Simulation summary

Compound & Symmetry & System & Functional & Remark & Result \\
\hline
SiO$_2$/GaN (polar faces) & - & Si atom (bonded to 3 O at 1.62 to 1.64 Å and 1 Si at 2.37 Å; 1.4 Å from the defect's centre; 3.5 Å into the amorphous SiO2 from the interface at the Ga face (0001) of GaN) at an O vacancy (charge 0; 2.5 Å into the amorphous SiO2 from the interface at the Ga face (0001) of GaN) in a stack & HSE06 ΔSCF & atoms' shifts narrowly missed their lab check; one small model of the interface; the frozen core made Si's shifts 12% too large in test molecules & ΔBE(Si 2p) vs. the interior mean of defect-free amorphous SiO$_2$ -1.19 eV \\
uncoated rutile-phase GeO$_2$(110) & - & ordered monolayer of the amine C10H6F17N (R-NH2 → RNH2*, R = 1H,1H,2H,2H-perfluorodecyl), molecular coverage 3.74 nm⁻², 2 per periodic cell & r2SCAN+rVV10 on rev-vdW-DF2 geometries & this kind of calculation missed its lab check; sensitive to the slab's thickness; such changes were mostly too negative & ΔΦ (vacuum level shift, no band bending) -1.93 eV \\
Co & P6$_3$/mmc & unsupported (0001) film with a thickness of 0.79 nm, made, thickness: 4 atomic layers, adsorbate: Cl (ordered, top side only), coverage: 9.6 atoms/nm² & RPBE on rescaled PBEsol geometries & a lower magnetic state may have been missed & max. site magnetic moment 1.78 μ_B; minimum atomic magnetic moment m$_{min}$ (negative when opposite to the largest moment) 0.06 μ_B; signed sum of atomic magnetic moments in the 9-atom cell 13.85 μ_B \\
cubic perovskite SrTiO$_3$ & - & Au replacing Sr & hybrid DFT (HSE06) & spin-orbit coupling matters here, and is left out; less sure for a partly filled d or f shell; the host's gap is unsure & (-1/+1) defect level above the top of the valence band 1.77 eV; (-1/+1) defect level below the bottom of the conduction band 1.56 eV \\
amorphous Ga2O3 & - & O atom (bonded to 3 Ga; 3.62 Å from the defect) at interstitial H (charge -1; as a hydroxyl; nearest metals Ga at 2.4 Å, Ga at 2.5 Å, Ga at 2.7 Å, Ga at 3.3 Å and Ga at 3.3 Å) & HSE06 on r2SCAN geometries & such values missed their lab check; a learned potential made the glass; metals trap two of the electrons; includes a lasting rearrangement of the glass & C_Q (e²qQ/h) of ¹⁷O 6.80 MHz \\
SiH$_2$I* on I-precovered Ni-terminated δ-Ni$_2$Si(100) (cell axes ordered b < a < c, 5.7 I per nm²) & - & slab cell with a surface area of 1.05 nm² & r2SCAN+rVV10//rev-vdW-DF2 & the same calculation in rev-vdW-DF2 missed its lab check on clean surfaces; an adsorbed state may be short-lived; a pose with a barely broken bond is lower & weakening of adsorption relative to the clean surface (positive if weaker) 1.64 eV \\
an extra W atom in amorphous TiO2 & - & charge +6, mean over cells & DFT (r2SCAN) & a learned potential made the glass; a saddle is unconfirmed & q$_{Bader}$(W) at the migration saddle 3.06 e; M$_{tot}$ at the migration TS 0.0 μ_B; distance from W to its nearest atom at the transition state of migration 1.75 Å; transition-state strain energy of the glass matrix for migration 15.52 eV \\
clean (2×1)-reconstructed Si$_{0.5}$Ge$_{0.5}$(001) under −2.0% epitaxial strain, matched to Si & - & reaction N (adatom) + Si (top layer) → N (top layer) + Si (adatom) (an adatom's exchange into the top layer), in-plane supercell area 2.36 nm² & HSE06-D3(BJ)//r2SCAN+rVV10 & not checked against measurements; a bare dimer is flat rather than buckled in some state; may be too high, as neighbouring dimers tilt alike at a saddle; one random arrangement of the alloy & activation energy referenced to an intermediate 1.27 eV; reverse reaction barrier measured from an intermediate 0.71 eV \\
a shorted capacitor of polar (Pca21) Hf0.5Zr0.5O2 (001) between RuAl(110) electrodes & - & 8 cation planes thick, ordered alloy, CsCl-type RuAl strained to fit the film, abrupt single-domain model, polarization counted from cubic fluorite, with 1 O removed for each outermost cation at its top interface, polarized toward the top interface & TASK on r2SCAN+rVV10 geometries & not checked against measurements & out-of-plane E-field in the film (negative if depolarizing) -7.1 MV/cm \\
bixbyite In$_2$O$_3$ & - & Se replacing O, charge +1, spin 1/2, about C1 symmetry, nucleus: O with 4 In at 2.17 to 2.26 Å, 3.31 Å from the atom with the most spin & hybrid DFT (HSE06) & this charge is never the stable one & ¹⁷O isotropic hyperfine coupling constant -16.1 MHz; anisotropic ¹⁷O hyperfine coupling constant b (A∥ = a + 2b) -6.01 MHz; e²qQ/h for ¹⁷O 2.28 MHz; η$_Q$ 0.30; local spin population from Voronoi analysis 0.037 electrons; atomic s spin population ρ$_s$ (PAW sphere) 0.002 electrons \\
wurtzite-phase ZnO (10-10) surface without adsorbates & - & etch step NF3(g) → F (on 1 Zn) + F (on 2 Zn) + NF (on 1 O), with the surface's Zn-O formed, and Zn-O parted (NF3 breaking its N-F bond), A$_{cell}$ = 1.34 nm² & r2SCAN+rVV10 & not checked against measurements & E$_{ads}$ of the reactant (negative if bound) -0.43 eV; ΔE (separated reactants → product) -2.97 eV \\
amorphous indium gallium oxide with an atomic In:Ga ratio of 2:1 & - & O atom (bonded to 4 In; 2.97 Å from the defect) at an O vacancy holding one H (charge -1; as H on metal; the missing O was bonded to 2 In and 1 Ga; nearest metals Ga at 1.6 Å, In at 1.9 Å, In at 2.4 Å, In at 3.1 Å and Ga at 3.1 Å) & DFT (r2SCAN) & not checked against measurements; a learned potential made the glass; metals trap two of the electrons, and in HSE06 such forms are almost never as stable as charge +1; without the cell's charged background, about 0.2 eV higher per unit of positive charge; with the core hole its sign may differ & initial-state O 1s core-level binding energy shift relative to the O average in the defect-free film 0.02 eV; O 1s binding energy shift in the initial-state approximation, relative to the same atom without the defect -0.03 eV \\
slab model of the antipolar orthorhombic Pbca ZrO$_2$ (100) surface (free-standing, 6 cation layers) & - & -3% biaxially strained bare slab, indexed to a 10.1 × 5.3 × 5.1 Å cell & one-shot HSE06 on r2SCAN+rVV10 orbitals and geometries & not checked against measurements; it may have no barrier to the lower form; only metastable & surface energy per unit area (mean of both faces, relative to the equally strained crystal) 1.76 J m⁻²; formation energy from unstrained monoclinic (P21/c) bulk 589.9 meV per cation \\
amorphous Ga-Zn oxide (Ga:Zn = 1:1) & - & O atom (bonded to 2 Ga and 1 Zn at 1.88 to 1.94 Å), defect-free, quenched sample 5 & r2SCAN with semicore states & such values missed their lab check; a learned potential made the glass & C_Q (e²qQ/h) of ¹⁷O 4.90 MHz \\
NbN & P-6m2 & F interstitial defect, ground-state configuration, F adjacent to 3 Nb and 6 N & DFT (r2SCAN) & rough, from a coarse k-mesh & V$_{rel}$ 10.3 Å3 \\
substitutional silicon defect (Si_C) near the SiO$_2$-on-SiC interface (4H polytype, (1-100) plane) & - & 4H-SiC side of interface 1, depth 0.7 Å, site with 4 Si neighbors & DFT (r2SCAN) & one site in one model; shallow levels aren't counted; includes a wider rearrangement of the stack; a charge may be bound only by the small cell & trap charge state in equilibrium with E$_F$ at E$_v$ of 4H-SiC 2 e; lowest-formation-energy charge state at the 4H-SiC conduction band minimum 0.00 e \\
Ga on As's site near the interface of Al2O3 on As-terminated GaAs(001) & - & 3.4 Å into the GaAs from interface 2, the lower As-terminated (001) face of GaAs against Al2O3, at a site bonded to 4 Ga & TASK & one site in one model; not converged with the cell's size; the same calculation in HSE06 missed its lab check & effective U for charge state -1 0.39 eV \\
monoclinic HfO$_2$ & - & Zr-N pair (Zr$_{Hf}$–N$_{O}$), charge +2, spin 1/2, on the O site with 3 Hf at a mean 2.08 Å, about C1 symmetry, nucleus: O with 1 N at 1.38 Å, 2 Hf at 2.26 to 2.28 Å and 1 Zr at 2.28 Å, 1.38 Å from the atom with the most spin & PBEsol on HSE06 geometries & - & ¹⁷O isotropic hyperfine coupling constant -6.93 MHz; anisotropic ¹⁷O hyperfine coupling constant b (A∥ = a + 2b) -23.1 MHz; e²qQ/h for ¹⁷O -10.7 MHz; local spin population from Voronoi analysis 0.134 electrons \\
a free-standing (101) film of 6 cation layers cut from anatase (I41/amd) TiO2 & - & 2×1 cell, bare, doped with 2 Dy for Ti and 1 O vacancy per 39 Å² cell, dopants in the second cation layer & r2SCAN on r2SCAN+rVV10 geometries & not checked against measurements & solution energy (taking up bixbyite Dy2O3 and giving off rutile TiO2) 0.811 eV per Dy; E$_{vac}$ offset change vs. undoped film (dopant-side face − far face) -0.44 eV \\
zinc-doped 4H-SiC (P6_3mc) containing 1.3×10²¹ cm⁻³ of substitutional Zn_C (2.78% of that sublattice) & - & neutral dopant in a periodic supercell, hexagonal site with 4 Si neighbors, undoped r2SCAN lattice parameters, 3m site symmetry, without SOC & DFT (r2SCAN) & not checked against measurements; another form is close in energy, and other methods may prefer it & valence band edge shift due to doping (lowest split component) -0.152 eV; share of the valence-band-edge spectral weight in the lowest split level 81 %; doping-induced shift of the second-lowest sublevel of the split valence band edge 2.042 eV; share of the valence-band-edge spectral weight in the second-lowest split level 12 % \\
H$_2$ adsorbed on Ru/Si-terminated CsCl-type RuSi(110) precovered with 14.4 H per nm² & - & slab cell with a surface area of 0.97 nm² & rev-vdW-DF2 & this method missed its lab check on clean surfaces & adsorption energy E$_{ads}$ (negative = bound) -0.07 eV \\
amorphous indium zinc oxide with an atomic In:Zn ratio of 1:2 & - & O atom (bonded to 3 In; 3.61 Å from the defect) at an O vacancy holding one H (charge +1; as H on metal; the missing O was bonded to 2 In and 2 Zn; nearest metals Zn at 2.0 Å, In at 2.1 Å, Zn at 2.1 Å, In at 2.5 Å and Zn at 2.9 Å) & HSE06 on r2SCAN geometries & such values missed their lab check; a learned potential made the glass & C_Q (e²qQ/h) of ¹⁷O 5.30 MHz \\
gas-phase oxidative addition Ru(Me-amd)2(CO) + CH4 → RuH(Me-amd)2(CH3)(CO) & - & Me-amd: N,N'-dimethylacetamidinate & PBE0-D3(BJ)//ωB97X-D3(BJ) & the same calculation in ωB97M-V missed its lab check on transition metals' reaction enthalpies; a species has a lower, rearranged form; the path may end in a higher isomer of the product & Δ$_r$H(298 K) 78.2 kJ mol⁻¹ \\
amorphous indium zinc oxide with an atomic In:Zn ratio of 5:1 & - & O atom (bonded to 3 In and 1 Zn; 2.99 Å from the defect) at interstitial H (charge -1; as H on metal; nearest metals In at 1.9 Å, In at 1.9 Å, In at 3.2 Å, In at 3.2 Å and In at 3.5 Å) & LAK on r2SCAN geometries & such values missed their lab check; a learned potential made the glass; usually not the lowest form at this charge; includes a lasting rearrangement of the glass & C_Q (e²qQ/h) of ¹⁷O 2.93 MHz \\
O-vacancy center near the dielectric/semiconductor interface of HfO$_2$/SiO$_2$/s-Si$_{0.5}$Ge$_{0.5}$(001) (strained to Si) & - & 0.7 Å into the amorphous SiO2 from interface 1, the upper (001) face of Si0.5Ge0.5 against SiO2, total charge 0, reaction: Si-Si + H2O → Si-OH + H-Si & r2SCAN + harmonic transition-state theory & one path at one site in one model; only H's modes are counted; no tunnelling; not checked against measurements & ratio of forward rate constants for H and D, k$_f$(H)/k$_f$(D), at 125 °C 3.7; ratio of forward rate constants for H and D, k$_f$(H)/k$_f$(D), at 400 °C 2.4; factor by which the reverse reaction is faster with hydrogen than with deuterium at 125 °C 2.0; factor by which the reverse reaction is faster with hydrogen than with deuterium at 400 °C 1.6 \\
bare (0001)-oriented ruthenium surface & - & Ru atom (bonded to 5 C, and to 4 Ru of the surface) of intact adsorbed (benzene)(1,3-cyclohexadiene)ruthenium, adsorbed at a surface density of 0.99 × 10¹⁴ per cm² & RPBE ΔSCF on r2SCAN+rVV10 geometries & its lab check passed, but had no case like this; partly dissociated, with a bond stretched by over 18%; less sure for a transition metal in a compound & Ru 3d5/2 core-level binding energy relative to E$_F$ (calibrated against one experimental peak) 279.78 eV; Ru 3d5/2 binding energy shift relative to the substrate peak -0.21 eV \\
ordered Hf$_{0.5}$Zr$_{0.5}$O$_2$ & Pc & O-Si pair (O$_{i}$–Si$_{Hf}$), polar orthorhombic phase, Hf and Zr in alternate (001) planes, charge -1, spin 1/2, about C1 symmetry, nucleus: Zr with 8 O at 2.13 to 2.45 Å, 2.29 Å from the atom with the most spin & hybrid DFT (HSE06) & this charge is never the stable one & e²qQ/h (⁹¹Zr) -34.3 MHz; η$_Q$ 0.57; local spin population from Voronoi analysis -0.012 electrons; atomic s spin population ρ$_s$ (PAW sphere) -0.003 electrons; spin-up minus spin-down p occupation in the atom's PAW sphere -0.001 electrons; d-projected spin magnetization within the atom's PAW sphere -0.008 electrons \\
a-In–Ga–Zn–O with cation ratio In:Ga:Zn = 10:1:1 & - & O atom (bonded to 1 In, 1 Ga and 1 Zn; to 3 In and 1 Zn without the defect; 2.58 Å from the defect) at an O vacancy (charge +2; the missing O was bonded to 2 In and 1 Ga; nearest metals Ga at 1.3 Å, In at 2.4 Å, In at 2.5 Å, Zn at 2.9 Å and In at 3.3 Å) & DFT (r2SCAN) & such values missed their lab check; a learned potential made the glass; includes a lasting rearrangement of the glass & C_Q (e²qQ/h) of ¹⁷O 5.83 MHz; asymmetry parameter η of the electric field gradient tensor 0.33 \\
amorphous indium zinc oxide with an atomic In:Zn ratio of 1:1 & - & Zn atom (bonded to 3 O and 1 H; to 4 O without the defect; 1.66 Å from the defect) at an O vacancy with one H 2.2 Å away (charge -1; as H on metal; the missing O was bonded to 2 In and 1 Zn; the metals nearest to the vacant site are Zn at 1.7 Å, In at 1.7 Å, In at 1.9 Å, Zn at 3.1 Å and Zn at 3.5 Å) & DFT (r2SCAN) & not checked against measurements; a learned potential made the glass; it may ionize in a larger cell; metals trap two of the electrons, and in HSE06 such forms are almost never as stable as charge +1; without the cell's charged background, about 0.2 eV higher per unit of positive charge; with the core hole its sign may differ & initial-state Zn 1s core-level binding energy shift relative to the Zn average in the defect-free film 0.59 eV; Zn 1s binding energy shift in the initial-state approximation, relative to the same atom without the defect 0.98 eV \\
clean β-Si$_3$N$_4$(10-10) surface & - & surface Si atom (bonded to 3 N, and to O of the adsorbate; 0.5 Å above the adsorbate-free surface's top heavy atom) beside intact adsorbed acetic acid, adsorbed at a surface density of 0.76 × 10¹⁴ per cm² & r2SCAN ΔSCF on r2SCAN+rVV10 geometries & its lab check passed, but had no case like this; at best metastable, as a reacted form is lower; a bond of the surface opens & Si 2p3/2 core-level binding energy (CLBE, from the surface's pre-adsorption vacuum level, aligned to one measured peak) 107.60 eV; Si 2p3/2 binding energy shift relative to the substrate peak 0.21 eV; ΔBE_initial(Si 2p3/2) vs. substrate peak -0.02 eV; final-state (screening) contribution to the Si 2p3/2 binding energy shift from the substrate line 0.23 eV \\
CH$_3$-passivated Si(111) with one CH$_3$ per outermost Si atom & - & etch step (*Si)3Si(CH3) + HF(g) + HF(g) → (*Si)3SiF + CH4(g) + HF(g) (HF replacing CH3, with a second HF as the proton's relay), A$_{cell}$ = 1.15 nm² & r2SCAN+rVV10 & - & lower bound for the imaginary wavenumber at the transition state 822 1/cm \\
the aqueous cleavage of the Ge-Si bond of GeH2(SiH3)-SiH3 (a cluster model of SiGe) by OH⁻ & - & no further explicit waters, etchant at 1 mol/L, direct path with no adduct & ωB97M-V/SMD//B3LYP-D4 & this method missed its lab check; the change with temperature is unreliable; with so few waters the barrier may be far off; ωB97M-V's barriers for Ge and SiGe are far above those from measured etch rates & largest free energy barrier at 80 °C measured from the reactants or any preceding minimum 83.3 kJ mol⁻¹; log10(k$_{Eyring}$/s⁻¹) per bond at 80 °C with 1 mol/L etchant 0.5 \\